Mg2Ga3AlO8 (magnesium gallium aluminum oxide) (space group R-3m, no. 166) by HSE06@PBE → theoretical bandgap energy 5.24 eV